V3MnGa2C2 [P3m1] by DFT (r2SCAN) => electronic DOS in a window of about ±0.4 eV centered on the Fermi energy 0.452 states/eV per atom, spin polarization near EF -18.71 %, highest spin moment of any atom 2.705 Bohr magnetons
MoPd12Sn3 [P4/mmm] by MS0 => electronic DOS in a window of about ±0.4 eV centered on the Fermi energy 0.425 states/eV per atom, spin polarization near EF 21.92 %, highest spin moment of any atom 1.025 Bohr magnetons
CrB4 [Immm], substitutional P impurity at the B site (P(B)), on 1 of 24 sublattice sites by optB88-vdW => electronic DOS in a window of about ±0.4 eV centered on the Fermi energy 0.162 states/eV per atom
ordered Hf0.5Zr0.5NbN2 [C2/m], substitutional F impurity at the N site (F(N)) (next to 2 Hf, 3 Nb and 1 Zr), x_F = 12.5% by r2SCAN+D3(BJ)+SOC => electronic DOS in a window of about ±0.4 eV centered on the Fermi energy 0.307 states/eV per atom
La6IrCoPt2 [R3], neutral La-on-Pt antisite (next to 1 Ir and 6 La), 30-atom cell by DFT (PBEsol) => electronic DOS in a window of about ±0.4 eV centered on the Fermi energy 0.903 states/eV per atom
Sr2FeNiO6 [Fm-3m], substitutional Cu impurity at the Fe site (Cu(Fe)), on 1 of 4 sublattice sites by HLE17 => electronic DOS in a window of about ±0.4 eV centered on the Fermi energy 0.547 states/eV per atom, highest spin moment of any atom 3.207 Bohr magnetons
CrCo2Ga [P4/mmm] by DFT (PBEsol) => electronic DOS in a window of about ±0.4 eV centered on the Fermi energy 0.862 states/eV per atom
Ca3Ru4Ge4 [I-43m], substitutional Zn impurity at the Ge site (Zn(Ge)), on 1 of 12 sublattice sites by BEEF-vdW => electronic DOS in a window of about ±0.4 eV centered on the Fermi energy 0.565 states/eV per atom
TaMoN [P4/nmm] by vdW-DF3-opt2 => electronic DOS in a window of about ±0.4 eV centered on the Fermi energy 0.285 states/eV per atom
Si5C [Cmc21] by DFT-LDA => electronic DOS in a window of about ±0.4 eV centered on the Fermi energy 0.081 states/eV per atom
L12 Au3Cu, substitutional Nb impurity at the Cu site (Nb(Cu)), on 1 of 8 sublattice sites by optPBE-vdW => electronic DOS in a window of about ±0.4 eV centered on the Fermi energy 0.441 states/eV per atom
Sr2Pt3ZnGe4 [C222], substitutional Si impurity at the Ge site (Si(Ge)) (site 3 of 3), on 1 of 12 sublattice sites by DFT (r2SCAN) => electronic DOS in a window of about ±0.4 eV centered on the Fermi energy 0.391 states/eV per atom